compound & symmetry & system & functional & result \\
\hline
TiTa$_{4}$Mo & C2/m, #12 & - & DFT-r2SCAN & lowest optical phonon at the zone centre (negative if imaginary) 103.1 cm⁻¹ \\
Zn$_{2}$PbSeS$_{3}$ & Cm, #8 & - & PET-MAD-S 1.6+D3(BJ) (machine-learned potential) & lowest optical phonon at the zone centre (negative if imaginary) 72.86 cm⁻¹ \\
K$_{4}$IBrCl$_{2}$F$_{4}$ & Amm2, #38 & -4.5% biaxial strain in the (001) plane & ωB97X & computed band gap 8.26 eV \\
CaMnF6 & R-3 & +1.5% biaxial strain in the (0001) plane & DFT-r2SCAN & magnetic moment 0.38 μB/atom \\